First-principles data

According to HSE, the (110) facet of CuLa3 in P4/mmm (film thickness 5.1 Å) has a N(E) within ~0.2 eV of EF of 1.048 states/eV per atom.
According to TM, PdFe2Ti3 in P4/mmm has a N(E) within ~0.2 eV of EF of 0.598 states/eV per atom.
According to r²SCAN, the (101) facet of Zn2La3 in I4/mmm (film thickness 11.0 Å) has a N(E) within ~0.2 eV of EF of 1.108 states/eV per atom.
According to HISS, the (100) facet of Pt5Ti in Cmmm (film thickness 3.9 Å) has a N(E) within ~0.2 eV of EF of 0.345 states/eV per atom.
At the HSE level, the (10-10) facet of CoTiGe in P6_3mc (film thickness 13.7 Å) shows a N(E) within ~0.2 eV of EF of 0.550 states/eV per atom.
According to mBEEF, a (10-10) film of Co3AuSn2 (about 11 Å thick (on the ordered crystal's own axes)) has a N(E) within ~0.2 eV of EF of 0.540 states/eV per atom, a spin polarization near the Fermi level of -24.85 % and a largest atomic spin magnetic moment of 1.804 μ_B.
According to BLYP, the (100) facet of V2O3 in C2/m (film thickness 19.9 Å) has a N(E) within ~0.2 eV of EF of 0.606 states/eV per atom.
According to v2-sregTM, the (110) surface of PdAuAgCu in P4mm (8.1 Å film) (remark: doubtful) has a N(E) within ~0.2 eV of EF of 0.407 states/eV per atom.
According to GGA-PBEsol, Au3V in P4/nmm has a N(E) within ~0.2 eV of EF of 0.722 states/eV per atom.
At the r²SCAN+rVV10 level, the (110) surface of TiTaMn in I4mm (10.7 Å film) shows a N(E) within ~0.2 eV of EF of 0.745 states/eV per atom.
According to r²SCAN+rVV10, SnNi2Sb in Pmmn has a N(E) within ~0.2 eV of EF of 0.494 states/eV per atom.
According to HSE, a (0001) film of Ru3Nb (thickness of about 9 Å, with substitution of the outermost Ru by Co) (remark: doubtful) has a N(E) within ~0.2 eV of EF of 0.465 states/eV per atom.